| Formula | Space group | Theory | Bulk modulus [GPa] |
|---|---|---|---|
| Cs4ZnTe5 | No. 15 | r2SCAN+rVV10 | 19 |
| Ca7Sc2O10 | C2/m | DFT (r2SCAN) | 114 |
| PbBrF | P4/nmm | r2SCAN+rVV10 | 49 |
| Bi7Ta3O18 | C2/m | DFT (r2SCAN) | 85 |
| RuPt4 | R-3m | DFT (r2SCAN) | 282 |
| Ge4As2Te | R-3m | r2SCAN+D4 | 59 |
| Ba2CuHfPO3 | P4/nmm | r2SCAN+rVV10 | 112 |
| Zr4C3N | No. 166 | DFT (r2SCAN) | 237 |
| CuTaO3 | No. 167 | r2SCAN+U+rVV10 | 231 |
| ErNiSi | No. 62 | DFT (r2SCAN) | 124 |
| K23Tl(CN2)12 | Cm | DFT (r2SCAN) | 34 |
| Yb4Os7Ge6 | No. 229 | DFT (r2SCAN) | 178 |